Simulation summary

* CaLa2MnO6 in R-3: r2SCAN with spin–orbit coupling Mn orbital magnetic moment (spin quantization axis along [−0.13 0.23 1]) -0.016 μB, Mn orbital magnetic moment (spin quantization axis along [1 0.88 0]) -0.014 μB
* Y2MnIr3 in P6_3/mmc, no. 194: r2SCAN with spin–orbit coupling yttrium orbital moment m_orb for S ∥ c -0.005 μB, manganese orbital moment m_orb for S ∥ c 0.018 μB, iridium orbital moment m_orb for S ∥ c -0.010 μB, m_orb(Y) for M ∥ [120] -0.007 μB, m_orb(Ir) for M ∥ [120] -0.009 μB
* FeRhCu in I4mm: r2SCAN with spin–orbit coupling iron orbital moment m_orb for S ∥ c 0.060 μB, rhodium orbital moment m_orb for S ∥ c 0.062 μB, orbital moment μL of Fe for b-axis magnetisation 0.058 μB, orbital moment μL of Rh for b-axis magnetisation 0.048 μB, orbital moment μL of Cu for b-axis magnetisation 0.004 μB
* Sc3Co4P4 in Immm: r2SCAN with spin–orbit coupling orbital moment μL of Co for b-axis magnetisation 0.030 μB, cobalt orbital moment m_orb for S ∥ c 0.017 μB
* CaMn2O4 in Fddd: r2SCAN with spin–orbit coupling manganese orbital moment m_orb for S ∥ c -0.017 μB, Mn orbital moment for magnetization along the a axis -0.001 μB
* CoNiPt in Imm2: r2SCAN with spin–orbit coupling cobalt orbital moment m_orb for S ∥ c 0.070 μB, nickel orbital moment m_orb for S ∥ c 0.039 μB, platinum orbital moment m_orb for S ∥ c 0.085 μB, orbital moment μL of Ni for b-axis magnetisation 0.035 μB, orbital moment μL of Pt for b-axis magnetisation 0.091 μB
* YVMnSi2 in I-4m2, no. 119: r2SCAN with spin–orbit coupling yttrium orbital moment m_orb for S ∥ c -0.005 μB, manganese orbital moment m_orb for S ∥ c 0.016 μB, Y orbital moment for magnetization along the a axis -0.007 μB, Mn orbital moment for magnetization along the a axis 0.014 μB
* MnNi3Ga2 in P4/mmm, no. 123: r2SCAN with spin–orbit coupling manganese orbital moment m_orb for S ∥ c 0.016 μB, Mn orbital moment for magnetization along the a axis 0.013 μB
* FePd13 in C2/m, no. 12: r2SCAN with spin–orbit coupling Fe orbital magnetic moment (spin quantization axis along [0.35 0 1]) 0.057 μB, Fe orbital magnetic moment (spin quantization axis along [−0.84 0 1]) 0.056 μB
* chromium(III) nitride in P-6m2, no. 187: r2SCAN with spin–orbit coupling chromium orbital moment m_orb for S ∥ c -0.012 μB
* VMnRh4Ga2 in P4/mmm, no. 123: r2SCAN with spin–orbit coupling vanadium orbital moment m_orb for S ∥ c 0.005 μB, manganese orbital moment m_orb for S ∥ c 0.019 μB, rhodium orbital moment m_orb for S ∥ c 0.001 μB, V orbital moment for magnetization along the a axis 0.004 μB, Mn orbital moment for magnetization along the a axis 0.021 μB, Rh orbital moment for magnetization along the a axis 0.004 μB
* Ti2FeNi9 in P4/mmm, no. 123: r2SCAN with spin–orbit coupling iron orbital moment m_orb for S ∥ c 0.052 μB, Fe orbital moment for magnetization along the a axis 0.050 μB